We ran r2SCAN+rVV10 on Ba2SnTe2S2 (space group P21/m, #11) (T = 600 K) and found that its lattice heat conductivity is 0.42 W m-1 K-1, its lattice contribution to thermal conductivity in the isotopically pure limit is 0.42 W m-1 K-1, its lattice thermal conductivity κL for 100 nm grains is 0.38 W m-1 K-1, its phonon thermal diffusivity Dph is 0.34 mm²/s, its heat capacity at constant volume (Cv) is 1.23 MJ/(m³ K) and its anharmonic phonon line width in % of frequency (heat-capacity-weighted average) is 7.9.